At the PBEsol level, Rb2CuAgZn2Se4 in No. 12 shows an electron band mass of 0.24 m0.
At the r2SCAN level, Ba2ZrTiO6 in No. 225 (-0.75% uniaxial strain along [111]) shows a length of lattice vector a of 8.180 Å, a mass per unit volume of 6.186 g/cm³, an average nearest-neighbor distance of 2.176 Å, a shortest Zr–neighbor distance in the first coordination shell of 2.105 Å, a first-shell Zr bond distance (max.) of 2.105 Å and an average transverse strain of 0.182 %.
According to WC, LaRh2B2P in No. 139 has a DOS within ~0.2 eV of EF of 0.113 states/eV per atom.
At the TM level, ordered Ca0.25Sr0.75S in No. 65 shows a calculated band gap of 2.45 eV.
At the r2SCAN level, MgNiTh2N4 in Pmm2 (+1.5% shear strain between [001] and [100]) (remark: without LO-TO splitting) shows a highest-frequency Γ mode without LO–TO splitting of 602 1/cm.
At the MACE-MPA-0 (machine-learned potential) level, TiVSi2 in Immm (remark: without LO-TO splitting) shows a highest-frequency Γ mode without LO–TO splitting of 385 1/cm.
At the HSE06 level, BaBi2S2O4 in No. 5 shows a calculated band gap of 2.02 eV.
At the r2SCAN+rVV10 level, Cs4AuCuAs2 in No. 12 (-1.5% uniaxial strain along [100]) shows a calculated smallest valence-to-conduction band gap at the same k-point of 1.268 eV.
According to HSE06, Zr2As in I4/mmm (at 16 GPa) has a DOS within ~0.2 eV of EF of 0.424 states/eV per atom.
According to r2SCAN, MgGeSe2 in No. 164 has an electron band mass of 0.17 m0.
According to LDA, Ta2P3 in No. 187 (on the lattice of Mo2P3) has a calculated band gap of 0.00 eV.
According to r2SCAN, Ca2PtH4 in No. 139 has an electron band mass of 0.18 m0.
According to LDA, TiMoCu in No. 129 has a DOS within ~0.2 eV of EF of 0.543 states/eV per atom.
At the r2SCAN level, Sr4Rh4PbSi3 in I4mm shows an E_f of -0.73 eV/atom.
According to vdW-DF3-opt1, Ni3AgAu2In6 in No. 148 (+3% biaxial strain in the (0001) plane) has a calculated band gap of 0.00 eV.
At the LDA level, NbV2Mo in No. 5 shows a calculated band gap of 0.00 eV.
According to HLE16, CaMnCr4Se8 in No. 216 (+0.5% uniaxial strain along [111]) has a magnetization M of 1.21 μB/atom.
According to r2SCAN, TaV2Mo5 in No. 139 has a min. optical phonon freq. at Γ (imag. as negative) of 142.4 1/cm.
At the HSE06 level, YV2Al4 in I4/mmm (on the lattice of YNb2Al4) shows a DOS within ~0.2 eV of EF of 0.421 states/eV per atom.
At the HSE03+SOC level, CuZn3 in No. 139 shows a calculated band gap of 0.00 eV.
According to r2SCAN, PbSi7 in No. 8 has a mass per unit volume of 3.788 g/cm³, an average nearest-neighbor distance of 2.380 Å, a length of lattice vector a of 13.16 Å, a b of 3.960 Å, a c-axis length of 6.891 Å and a β angle of the conventional unit cell of 99.79 degrees.
At the LDA level, CaB2SiO6 in No. 148 shows an electron band mass of 1.70 m0.
At the r2SCAN level, InGa3P2Sb2 in No. 6 shows a volume of 25.6 Å3/atom.
At the PBEsol level, CaAu2In in No. 225 shows a volume of 20.6 Å3/atom.
At the LDA level, YCuZnAl2 in No. 107 shows an E_f of -0.47 eV/atom.
According to HSE06, ordered Hg0.4Zn0.6S in No. 160 has a volume of 22.3 Å3/atom.
At the SevenNet-l3i5 (machine-learned potential) level, MgHfCoGa in No. 216 (on the lattice of MgHfRhGa) (remark: without LO-TO splitting) shows a highest-frequency Γ mode without LO–TO splitting of 208 1/cm.
According to PBEsol, Sc2RuAgC in No. 123 has a min. optical phonon freq. at Γ (imag. as negative) of 87.18 1/cm.
According to PBEsol, TiNbMoIr in No. 216 has a B0 of 245 GPa.
At the r2SCAN+rVV10 level, NbMo3 in P4/mmm shows a DOS within ~0.2 eV of EF of 0.467 states/eV per atom and a Fermi velocity averaged over the Fermi surface of 7.681 10⁵ m/s.
At the PBEsol+D3(BJ) level, CuAgSi2N2O2 in No. 6 shows a hole effective mass mh* harmonically averaged over directions of 0.671 m0.
According to HSE12s, Zn2Si in No. 225 (+1% biaxial strain in the (001) plane) has a DOS within ~0.2 eV of EF of 0.168 states/eV per atom, a Fermi velocity averaged over the Fermi surface of 10.10 10⁵ m/s, an E(ε) − E(0) of 1.428 meV atom⁻¹ and a mean in-plane normal stress in the tension-positive convention of 1.159 GPa.